DFT results

amorphous InGaZnO4 generated with a cooling rate of 270 K/ps, Zn atom (bonded to 4 O; 2.95 Å from the defect) at an O vacancy (charge +2; the missing O was bonded to 2 In and 2 Zn; nearest metals In at 2.2 Å, In at 2.4 Å, Zn at 2.7 Å, Zn at 2.9 Å and Zn at 3.1 Å); HSE06 on r2SCAN geometries (remark: such values missed their lab check; a learned potential made the glass); C_Q (e²qQ/h) of ⁶⁷Zn: 24.5 MHz